Calculated properties

| formula | system | functional | result |
|---|---|---|---|
| gaseous CH2 | - | PBE0-D3(BJ) | C-H bond distance, center to ligand 1.078 Å; q(C) of the central atom, IAO -0.41 e; net Bader charge on the C center -0.19 e |
| transition state of the gas-phase abstraction Ru(dmpd)2 + H → Ru(CH3C(CH2)CHC(CH2)CH2)(dmpd) + H2 | doublet path; dmpd: 2,4-dimethylpentadienyl | ωB97X-D3(BJ) | length of the breaking C–H bond 1.34 Å; breaking-bond C-H MBO 0.49; incipient H–H bond length 0.95 Å; MBO of the forming H–H bond 0.49 |
| reactant complex of the gas-phase abstraction Ru(EtCp)2 + OH → Ru(cyclo[C(CHCH3)CHCHCHCH])(EtCp) + H2O | S = 1/2 | ωB97X-D3(BJ) | interatomic distance R(C-H) for the bond cleaved during the reaction 1.10 Å; bond order (Mayer) of the C–H bond broken on going from reactants to products 0.93; O–H distance (bond formed in the reaction) 2.65 Å; O-H MBO (bond formed on reaction) 0.00 |
| gas-phase abstraction Mo((CH3)3CN)2(N(CH3)2)2 + H → Mo(CH3C(CH2)(CH3)N)((CH3)3CN)(N(CH3)2)2 + H2 | - | ωB97X-D3(BJ) | bond length r(C–H) (reactant 1, reacting bond) 1.10 Å; first-reactant Mayer bond order for the C–H bond that undergoes reaction 0.97; atomic charge of Mo in the first reactant from Hirshfeld population analysis 0.76 e; Hirshfeld charge of the reaction-site C atom in the first reactant -0.12 e |